Computed values

cubic yttria (Ia$\bar{3}$), N on the O site next to Ge on the Y site (N$_{O}$–Ge$_{Y}$), charge +1, spin 1/2, on the Y site with 6 O at a mean 2.28 Å, about C1 symmetry, nucleus: Y with 5 O at 2.18 to 2.34 Å and 1 N at 2.61 Å, 2.61 Å from the atom with the most spin by HSE06 hybrid DFT (remark: the isotropic part lacks core polarization) -> isotropic part of the ⁸⁹Y hyperfine tensor -3.33 MHz, anisotropic ⁸⁹Y hyperfine parameter b (A∥ = a + 2b) -2.50 MHz